First-principles data

## (1 1 0) tetragonal Ti2RuNiSb2 surface (I-42d, No. 122), t_film = 10.6 Å
HSE06 results
computed smallest direct gap: 0.643 eV

## (1 0 0) tetragonal Cs3H2F surface (I4/mmm, No. 139), t_film = 8.7 Å
HSEsol results
computed smallest direct gap: 2.936 eV

## InAlTe3 (P21/c)
r2SCAN results
computed smallest direct gap: 1.101 eV

## (1 0 0) monoclinic YInSe3 surface (P21/m, No. 11), t_film = 13.9 Å
HSE06 results
computed smallest direct gap: 2.591 eV

## TiRhAs, (110)-cut slab, thickness: approx. 8 Å, indexing: ordered cell, substitution: Sb for outermost As
HSE06 results
computed smallest direct gap: 0.433 eV

## Zn3SSeTe (Imm2), (100) surface, 4.0 Å film
HSE06@PBE results
computed smallest direct gap: 2.822 eV

## (0 1 0) orthorhombic RbBeCl3 surface (Cmc21, No. 36), t_film = 6.9 Å
r2SCAN results
computed smallest direct gap: 6.248 eV

## (1 1 0) triclinic NaBH3 surface (P-1, No. 2), t_film = 11.2 Å
LDA results
computed smallest direct gap: 4.512 eV

## (0 1 0) monoclinic ScBi3S6 surface (P21/m, No. 11), t_film = 7.7 Å
HSEsol+SOC results
computed smallest direct gap: 1.541 eV

## Y2Sc3GaN6 (C2/m), (100) surface, 20.6 Å film
HSE06 results
computed smallest direct gap: 1.346 eV

## (0 1 0) monoclinic In2GaP2Sb surface (Cm, No. 8), t_film = 8.4 Å
SCAN+rVV10 results
computed smallest direct gap: 1.327 eV

## monoclinic MgPbBr4 (P2/m, No. 10), nanosheet, 2 monolayers
HSE06+D3 results
computed smallest direct gap: 4.551 eV
hole mass (harmonic mean over directions): 0.758 m_e

## Cd3Se2Te (Imm2), (010) surface, 6.6 Å film
HSE06 results
computed smallest direct gap: 2.016 eV

## (0 1 0) monoclinic Cu2HgSiSeTe3 surface (Cm, No. 8), t_film = 12.8 Å
PBEsol results
remark: doubtful: the cells may differ in a second way, such as a distortion that only some of them made, so their differences needn't come from the stated change
computed smallest direct gap: 0.421 eV

## (11-20) rhombohedral CuIrS2 surface (R-3m, No. 166), t_film = 14.3 Å
optB86b-vdW results
computed smallest direct gap: 0.229 eV

## orthorhombic Ga2S3 (Cmc21, No. 36), nanosheet, 1 layer thick
r2SCAN+D3(BJ) results
computed smallest direct gap: 2.385 eV
measured: bulk Ga2S3 (α, monoclinic, Cc): optical gap 3.44 eV